Formula, Space group, Case, Functional, Result
Li2AgAs, P63/mmc, -, vdW-DF3-opt1, density of electronic states g(E) within roughly 0.2 eV on either side of the Fermi level 0.063 states/eV per atom
trigonal AgIn3La2, P3m1, at 1.5 gigapascals, DFT-HSE06, calculated bandgap 0.00 eV